Computed values

Within HSE06 with spin–orbit coupling, holes in trilithium heptaphosphide in P212121 is found to have a thermopower at 900 K for a doping level of 1e+18 cm⁻³ of 694 uV/K, a thermopower at 900 K for a doping level of 1e+19 cm⁻³ of 495 uV/K, a thermopower at 900 K for a doping level of 1e+20 cm⁻³ of 298 uV/K and a thermopower at 900 K for a doping level of 1e+21 cm⁻³ of 112 uV/K.
cinnabar-type HgSe in P3221 was studied in r2SCAN+rVV10, where its average linear CTE at 100 K equals 18.3 ×10⁻⁶ K⁻¹, its average linear CTE at 200 K equals 18.7 ×10⁻⁶ K⁻¹, its average linear CTE at 300 K equals 18.7 ×10⁻⁶ K⁻¹, its average linear CTE at 400 K equals 18.7 ×10⁻⁶ K⁻¹, its average linear CTE at 500 K equals 18.7 ×10⁻⁶ K⁻¹ and its average linear CTE at 700 K equals 18.7 ×10⁻⁶ K⁻¹. Experimentally, HgSe (sphalerite, F-43m) has a linear thermal expansion coefficient of 5.46 10⁻⁶/K (300 K).
Within r2SCAN with spin–orbit coupling, electron carriers in AsO4Sb in P21/m is found to have a thermopower at 300 K for a doping level of 1e+18 cm⁻³ of -612 uV/K, a thermopower at 300 K for a doping level of 1e+19 cm⁻³ of -414 uV/K, a thermopower at 300 K for a doping level of 1e+20 cm⁻³ of -228 uV/K and a thermopower at 300 K for a doping level of 1e+21 cm⁻³ of -84 uV/K.
K4Nb2O23Si8 in P-1 was studied in r2SCAN, where its static relative permittivity equals 8.2.